DFT results

With RS-DDH, we obtain for the potassium thallium vanadium selenide K2TlVSe4 (#121) (under 1 GPa pressure) a calculated VBM–CBM gap of 2.4 eV.

With DFT (PBEsol), we obtain for the strontium hafnium sulfide Sr2HfS4 (#55) a calculated VBM–CBM gap of 1.3 eV.